crystal; system; functional; remark; result
reaction Al(N(CH3)2)(dmap)* → Al(dmap)* + N(CH3)2* on Al-terminated Ni2Al3(10-11); dmap: 1-dimethylamino-2-propoxide; harmonic transition-state theory on r²SCAN+rVV10//rev-vdW-DF2; the same calculation in rev-vdW-DF2 missed its lab check on barriers; "log10 of the rate constant of the forward reaction in s⁻¹ at 200 °C 0.9; log10 of the rate constant of the forward reaction in s⁻¹ at 300 °C 3.1; log10 of the rate constant of the forward reaction in s⁻¹ at 400 °C 4.7; log10 of the reverse rate coefficient in s⁻¹ per surface site at 300 °C, for unit coverages of the reacting species 3.4"
reaction MoCpCl* → MoCl* + (Cp)* on Mo(110); -; harmonic transition-state theory on r²SCAN+rVV10//rev-vdW-DF2; "the same calculation in rev-vdW-DF2 missed its lab check on barriers; an adsorbate's ring lies on the surface, and has nearly left its metal"; "log10 of the rate constant of the forward reaction in s⁻¹ at 200 °C 7.5; log10 of the rate constant of the forward reaction in s⁻¹ at 300 °C 8.4; log10 of the rate constant of the forward reaction in s⁻¹ at 400 °C 9.1"
reaction Rh(C2H4)2(Cp)* → Rh(C2H4)(Cp)* + C2H4* on Rh(111) precovered with 7.6 CO per nm²; 1.57 nm² cell; harmonic transition-state theory on optB88-vdW//rev-vdW-DF2; "the same calculation in rev-vdW-DF2 missed its lab check on clean surfaces' barriers; may be too fast, as any rise to the separated fragments isn't counted"; "log10 of the rate constant of the forward reaction in s⁻¹ at 200 °C -10.2; log10 of the rate constant of the forward reaction in s⁻¹ at 300 °C -6.1; log10 of the rate constant of the forward reaction in s⁻¹ at 400 °C -3.3"
bond-breaking step that turns adsorbed CH₃CH(CH₃)NCHCNCH(CH₃)CH₃ into adsorbed CH₃CH(CH₃)NCHCNC(CH₃)CH₃ plus hydrogen adatom on Co/Si-terminated CoSi₂(110); -; harmonic transition-state theory on optB88-vdW//rev-vdW-DF2; the same calculation in rev-vdW-DF2 missed its lab check on barriers; "log10 of the rate constant of the forward reaction in s⁻¹ at 200 °C 2.2; log10 of the rate constant of the forward reaction in s⁻¹ at 300 °C 4.0; log10 of the rate constant of the forward reaction in s⁻¹ at 400 °C 5.3; log10 of the reverse rate coefficient in s⁻¹ per surface site at 300 °C, for unit coverages of the reacting species 7.1"
reaction Ni(EtCp)* → Ni* + (EtCp)* on Ni/Si-terminated NiSi(010) (axes b < a < c); -; harmonic transition-state theory on rev-vdW-DF2; this method missed its lab check on barriers; "log10 of the rate constant of the forward reaction in s⁻¹ at 200 °C 4.8; log10 of the rate constant of the forward reaction in s⁻¹ at 300 °C 6.2; log10 of the rate constant of the forward reaction in s⁻¹ at 400 °C 7.3; log10 of the reverse rate coefficient in s⁻¹ per surface site at 300 °C, for unit coverages of the reacting species 4.6"
Ni(iPr-amd)2* → Ni(CH₃CH(CH₂)NC(CH₃)NCH(CH₃)CH₃)(iPr-amd)* + H* on Al/Ni-terminated NiAl(110) in the presence of 1.8 preadsorbed CH₃CH(CH₂)CH₃ per nm²; 1.64 nm² cell, iPr-amd: N,N'-diisopropylacetamidinate; harmonic transition-state theory on r²SCAN+rVV10//rev-vdW-DF2; "the same calculation in rev-vdW-DF2 missed its lab check on clean surfaces' barriers; may be too fast, as any rise to the separated fragments isn't counted"; "log10 of the rate constant of the forward reaction in s⁻¹ at 200 °C 4.1; log10 of the rate constant of the forward reaction in s⁻¹ at 300 °C 5.7; log10 of the rate constant of the forward reaction in s⁻¹ at 400 °C 6.7"
the reaction Ru(EtCp)(dmpd)* → Ru(EtCp)* + dmpd* on Ru(10-15) precovered with 5.9 CO per nm²; 1.69 nm² cell, dmpd: 2,4-dimethylpentadienyl; harmonic transition-state theory on optB88-vdW//rev-vdW-DF2; "the same calculation in rev-vdW-DF2 missed its lab check on clean surfaces' barriers; the barrier may be too high, as the path starts above the reactants' lowest state; only an estimate, as no saddle converged; may be too fast, as any rise to the separated fragments isn't counted"; "log10 of the rate constant of the forward reaction in s⁻¹ at 200 °C 9.0; log10 of the rate constant of the forward reaction in s⁻¹ at 300 °C 9.9; log10 of the rate constant of the forward reaction in s⁻¹ at 400 °C 10.4"
surface reaction HCOOH_ads → CHOH_ads + O_ads on Ir(111) with 2.9 × 10¹⁴ cm⁻² of preadsorbed CH₂CHCH₂; 1.03 nm² cell; harmonic transition-state theory on optB88-vdW//rev-vdW-DF2; the same calculation in rev-vdW-DF2 missed its lab check on clean surfaces' barriers; "log10 of the rate constant of the forward reaction in s⁻¹ at 200 °C 1.3; log10 of the rate constant of the forward reaction in s⁻¹ at 300 °C 3.1; log10 of the rate constant of the forward reaction in s⁻¹ at 400 °C 4.4; log10 of the reverse rate coefficient in s⁻¹ per surface site at 300 °C, for unit coverages of the reacting species 6.2"
NH₂NH(a) → NHNH(a) + H(a) on the Pt(111) facet; -; harmonic transition-state theory on optB88-vdW//rev-vdW-DF2; the same calculation in rev-vdW-DF2 missed its lab check on barriers; "log10 of the rate constant of the forward reaction in s⁻¹ at 200 °C 4.7; log10 of the rate constant of the forward reaction in s⁻¹ at 300 °C 6.2; log10 of the rate constant of the forward reaction in s⁻¹ at 400 °C 7.3; log10 of the reverse rate coefficient in s⁻¹ per surface site at 300 °C, for unit coverages of the reacting species 7.7"
reaction Cu(hfac)(vtms)* + H* → Cu(vtms)* + Hhfac* on Al-terminated θ-CuAl2(001) precovered with 13.7 H per nm²; 1.83 nm² cell, Hhfac: hexafluoroacetylacetone (enol), hfac: hexafluoroacetylacetonate, vtms: vinyltrimethylsilane, SiC5H12; harmonic transition-state theory on optB88-vdW//rev-vdW-DF2; "the same calculation in rev-vdW-DF2 missed its lab check on clean surfaces' barriers; the surface itself rearranges; the layer rearranges into a higher form than its reference, and a lower one may exist; it may split as it lands; may include a further rebuilding of the surface; may be too fast, as any rise to the separated fragments isn't counted"; "log10 of the forward rate constant in s⁻¹ at 200 °C, per site at unit coverages -7.7; log10 of the forward rate constant in s⁻¹ at 300 °C, per site at unit coverages -3.9; log10 of the forward rate constant in s⁻¹ at 400 °C, per site at unit coverages -1.3"
reaction AlH₃Cl* + Cu* → AlH₂Cl* + CuH* on Al/Cu-terminated η2-CuAl(001) (axes b < c < a); -; harmonic transition-state theory on optB88-vdW//rev-vdW-DF2; "the same calculation in rev-vdW-DF2 missed its lab check on barriers; no saddle was found on the path"; "log10 of the forward rate constant in s⁻¹ at 200 °C, per site at unit coverages 7.3; log10 of the forward rate constant in s⁻¹ at 300 °C, per site at unit coverages 8.3; log10 of the forward rate constant in s⁻¹ at 400 °C, per site at unit coverages 9.0; log10 of the reverse rate coefficient in s⁻¹ per surface site at 300 °C, for unit coverages of the reacting species 5.8"
reaction ZrCp2Cl2* + Al(C2H5)3* → Al(C2H5)3Cl* + ZrCp2Cl* on Al-terminated D023-ZrAl3(110); -; harmonic transition-state theory on rev-vdW-DF2; this method missed its lab check on barriers; "log10 of the forward rate constant in s⁻¹ at 200 °C, per site at unit coverages 6.7; log10 of the forward rate constant in s⁻¹ at 300 °C, per site at unit coverages 7.9; log10 of the forward rate constant in s⁻¹ at 400 °C, per site at unit coverages 8.7; log10 of the reverse rate coefficient in s⁻¹ per surface site at 300 °C, for unit coverages of the reacting species 6.6"